Computed values

formula, space group, method, result
MnPd6Cu, P4/mmm, DFT (r2SCAN), shear modulus 52.7 GPa; Young's modulus 143 GPa; Poisson ratio 0.36; density 10.8 g/cm³; hydrostatic bulk modulus 169 GPa; universal anisotropy index 1.2
CrHfNbO6, P42nm, r2SCAN+U, calculated band gap 2.4 eV